DFT results

compound	symmetry	case	functional	remark	result
the reaction SiF2I* → SiFI* + F* on Ru/Si-terminated CsCl-type RuSi(110)	-	-	rev-vdW-DF2	not checked against measurements	energy change of the surface reaction, each species adsorbed on its own 1.04 eV
W_Ta defect 4.0 Å beneath the Al-terminated (110) surface of Al3Ta	-	-	rev-vdW-DF2	-	vertical position of W above the clean surface's outermost atoms -3.99 Å; W off-centering distance 0.02 Å; nearest-neighbor W–Al distance 2.69 Å; q_Bader(W) -2.38 e; maximum relaxation distance of any host atom 0.03 Å
RuAl(110) (clean surface)	-	I atom (bonded to Si, and to Ru of the surface; one of 2 alike) of intact adsorbed SiH2I2, coverage 1.00 per nm²	PBEsol ΔSCF on r²SCAN+rVV10 geometries	not checked against measurements; at best metastable, as a reacted form is lower	I 3d5/2 binding energy shift relative to I bonded to Si in gas-phase SiH2I2 (work function of the adsorbate-free surface added) -1.20 eV
rutile-phase TiO2	-	(101) film at -0.5% biaxial strain, space group P21/c	r²SCAN+rVV10	not checked against measurements	strain energy E_strain relative to the zero-stress cell 1.9 meV per formula unit; avg. in-plane stress (tensile +, compressive −) -2.1 GPa
amorphous InGaZnO4 of low density (5.24 g/cm³)	-	O atom (of a hydroxyl; neighbours Ga at 1.88 Å (which has 4 O), In at 2.15 Å (5 O); H at 0.993 Å; 0.99 Å from the defect) at an O vacancy holding two H (charge +2; as one H on metal and a hydroxyl; the missing O was bonded to 2 In and 2 Zn; nearest metals Zn at 1.9 Å, Zn at 2.0 Å, In at 2.3 Å, In at 2.7 Å and Ga at 3.5 Å)	LAK on r²SCAN geometries	such values missed their lab check; a learned potential made the glass	nuclear quadrupole coupling constant C_Q of ¹⁷O 5.79 MHz; electric-field-gradient (EFG) asymmetry η 0.88
the gas-phase protolysis ScCl3 + H2O2 → Sc(OOH)Cl2 + HCl	-	-	ωB97X-D3(BJ)	-	entropy of reaction at 298 K and 1 bar -9.6 J/(mol K); zero-point energy correction to the reaction enthalpy -8.9 kJ/mol
bare Ru(0001)	-	reaction N2H4 → NH2* + NH2* (dissociative adsorption), 1.01 nm² cell	rev-vdW-DF2//r²SCAN+rVV10	not checked against measurements	reactant adsorption energy (negative if bound) -1.71 eV; E_rxn (product vs. separated reactants) -3.32 eV
Si	Fd-3m, #227	ordered alloy with tin at a site fraction x = 1/32 on the silicon sublattice, neutral Si31Sn cell of symmetry I-43m	PBEsol	-	mean a-axis lattice parameter in terms of the host cell 5.468 Å
aqueous conversion of [Zr(C2O4)(OH)2(H2O)3] (pentagonal bipyramidal, singlet, ligand bound by 2 carboxyl O) to [Zr(C2O4)(OH)2(H2O)4] (dodecahedral, singlet, ligand bound by 2 carboxyl O)	-	balanced by liquid water; ligand, in any protonation state: oxalate	PBE0-D3(BJ)/SMD//B3LYP-D4 with no outer waters	not checked against measurements	Gibbs energy change under standard-state conditions at 25 °C 27.5 kJ/mol
gas-phase oxidative addition of HI to Pt(CH2CHCH2)2 to form PtH(CH2CHCH2)2I	-	-	transition-state theory with Eckart tunneling on PBE0-D3(BJ)//ωB97X-D3(BJ)	the same calculation in ωB97M-V missed its lab check on rates; may be far slower at low pressure	decadic logarithm of the reaction rate constant in cm³ per molecule per second at 100 °C in the high-pressure limit -15.5; decadic logarithm of the reaction rate constant in cm³ per molecule per second at 200 °C in the high-pressure limit -15.0; decadic logarithm of the reaction rate constant in cm³ per molecule per second at 300 °C in the high-pressure limit -14.7; decadic logarithm of the reaction rate constant in cm³ per molecule per second at 400 °C in the high-pressure limit -14.5
amorphous MoO3 with an OH density of 4.1 nm⁻², as a model of native Mo oxide	-	reaction O-H* + HfCp(OMe)3 → O-Hf(OMe)3* + CpH (HfCp(OMe)3 = (cyclopentadienyl)trimethoxohafnium), 1.46 nm² cell	r²SCAN+rVV10	not checked against measurements; one patch of a glass that a learned potential made	ΔE, separated reactants → adsorbed products -1.42 eV; net reaction energy with reactants and products at infinite separation -1.12 eV; desorption energy of the gaseous by-product 0.31 eV
surface reaction CCHCC(a) → CHC(a) + C2(a) over Si-terminated PtSi(011) (axes b < a < c)	-	-	optB88-vdW//rev-vdW-DF2	not checked against measurements	energy change of the surface reaction, each species adsorbed on its own 1.41 eV